Within r2SCAN meta-GGA, tetragonal MnCuAl2 in I4/mmm is found to have a mass per unit volume of 5.33 g cm⁻³, an E_hull (compound itself excluded from the hull) of 66 meV per atom, an energy of cohesion of 3.79 eV atom⁻¹ and a DOS at the Fermi level of 0.44 per eV per atom. hexagonal BaAuSi in P-6m2 was studied in r2SCAN meta-GGA, where its mass per unit volume equals 7.37 g cm⁻³, its E_hull (compound itself excluded from the hull) equals 48 meV per atom, its energy of cohesion equals 4.04 eV atom⁻¹ and its DOS at the Fermi level equals 0.64 per eV per atom. Within r2SCAN meta-GGA, orthorhombic ErCoAl3 in Pnma is found to have a mass per unit volume of 6.00 g cm⁻³, an E_hull (compound itself excluded from the hull) of 47 meV per atom and a DOS at the Fermi level of 0.43 per eV per atom. Within r2SCAN meta-GGA, Heusler Ni2NbGa in Fm-3m is found to have a mass per unit volume of 8.90 g cm⁻³, an E_hull (compound itself excluded from the hull) of 40 meV per atom, an energy of cohesion of 5.00 eV atom⁻¹ and a DOS at the Fermi level of 0.52 per eV per atom. orthorhombic CuSe3Br in Pmna was studied in r2SCAN+rVV10, where its mass per unit volume equals 5.08 g cm⁻³, its E_hull (compound itself excluded from the hull) equals 13 meV per atom and its energy of cohesion equals 2.92 eV atom⁻¹. Within r2SCAN meta-GGA, pyrochlore Nd2Zr2O7 is found to have a mass per unit volume of 6.30 g cm⁻³ and an E_hull (compound itself excluded from the hull) of -27 meV per atom. Experimentally, it has a density of 6270 kg/m³. HfNF in P21/c was studied in r2SCAN meta-GGA, where its mass per unit volume equals 9.45 g cm⁻³, its E_hull (compound itself excluded from the hull) equals -56 meV per atom and its energy of cohesion equals 6.86 eV atom⁻¹. Within r2SCAN+rVV10, LT-ZrMo2O8 is found to have a mass per unit volume of 3.47 g cm⁻³, an E_hull (compound itself excluded from the hull) of 46 meV per atom and an energy of cohesion of 6.23 eV atom⁻¹. Experiment gives ZrMo2O8 (phase not stated) a density of 3.9 g/cm³. Within r2SCAN meta-GGA, WC-type TaN is found to have a mass per unit volume of 15.03 g cm⁻³, an E_hull (compound itself excluded from the hull) of 22 meV per atom, an energy of cohesion of 7.71 eV atom⁻¹ and a DOS at the Fermi level of 0.03 per eV per atom. Measurements on TaN (hexagonal, P-62m) find a density of 14.1 g/cm³ (directly measured, not X-ray density) and a cohesive energy of 7.8 eV per atom (atomization enthalpy at 298 K, thermochemical cycle). Within r2SCAN meta-GGA, zeta-Ta4C3 is found to have a mass per unit volume of 14.69 g cm⁻³, an E_hull (compound itself excluded from the hull) of -3 meV per atom, an energy of cohesion of 8.48 eV atom⁻¹ and a DOS at the Fermi level of 0.20 per eV per atom. orthorhombic Zr3GaO in Cmcm was studied in r2SCAN meta-GGA, where its mass per unit volume equals 7.04 g cm⁻³, its E_hull (compound itself excluded from the hull) equals -2 meV per atom, its energy of cohesion equals 6.05 eV atom⁻¹ and its DOS at the Fermi level equals 0.47 per eV per atom. Ca6TiO8 in Fm-3m was studied in r2SCAN meta-GGA, where its mass per unit volume equals 3.31 g cm⁻³, its E_hull (compound itself excluded from the hull) equals 15 meV per atom and its energy of cohesion equals 5.94 eV atom⁻¹. orthorhombic Cr2SiO4 in Fddd was studied in r2SCAN meta-GGA, where its mass per unit volume equals 4.27 g cm⁻³, its E_hull (compound itself excluded from the hull) equals 113 meV per atom and its energy of cohesion equals 5.63 eV atom⁻¹. tetragonal Fe11Co5 in P4/mmm was studied in r2SCAN meta-GGA, where its mass per unit volume equals 8.25 g cm⁻³, its E_hull (compound itself excluded from the hull) equals 4 meV per atom, its energy of cohesion equals 4.84 eV atom⁻¹ and its DOS at the Fermi level equals 0.39 per eV per atom. Within r2SCAN meta-GGA, tetragonal LaNi2Si2 in I4/mmm is found to have a mass per unit volume of 6.38 g cm⁻³, an E_hull (compound itself excluded from the hull) of -8 meV per atom, an energy of cohesion of 5.28 eV atom⁻¹ and a DOS at the Fermi level of 0.71 per eV per atom. Within r2SCAN meta-GGA, rhombohedral HgGa4As4Se in R3m is found to have a mass per unit volume of 5.97 g cm⁻³, an E_hull (compound itself excluded from the hull) of 14 meV per atom and an energy of cohesion of 2.99 eV atom⁻¹.